r2SCAN gives the VIrGe (1 0 0) surface (F-43m, #216) (terminated by VGe over Ir) a work function Φ of 3.97 eV.
r2SCAN predicts that the silver–copper anti-site defect pair in ZrCu4Ag (F-43m, #216) (charge: 0) has a defect formation energy E_form of a closely spaced antisite pair of 0.89 eV.
r2SCAN+rVV10 with HSE06 band edges predicts that Li on Mg's site in BaMgTe2 (Pnma) (remark: further charges may be stable) has a number of unpaired electrons in the 0 charge state of 1 and a number of unpaired electrons in the -1 charge state of 0.00.
r2SCAN+rVV10 predicts that the Ga2SiTe (0 0 1) surface (I-42d, #122) (terminated by half a layer of Ga over SiTe) has a γ_surf of 1.04 J/m2.
DD-RSH-CAM predicts that Ga on Ge's site in α-GeSe (Pnma) has an emission FWHM at room temperature for electron capture in charge state 0 of 0.33 eV.
r2SCAN gives the Y3Si (0 1 0) surface (Pnma, #62) (terminated by Y over YSi) a Δz of surface Y (positive away from the slab center) of -0.12 Å.
HSE06 gives the (101) surface of CoSF (P2/m) (ending in F over S, from the bulk band edges) an E_vac − E_VBM of 7.46 eV.
r2SCAN+rVV10 predicts that the (011) surface of C18H12CuKN2O2 (P-1) (ending in H (out of COH) over H (out of CH2), C (out of CuC2NH), CH (out of C4H), C (out of CH2), N, 2 H (out of CH2), 3 C (out of C4H), CuCNH (out of CuC2NH), CH (out of CH2), C, 2 C, CO (out of COH) and C2H) has a mean in-plane tensile surface stress of 0.1 N/m.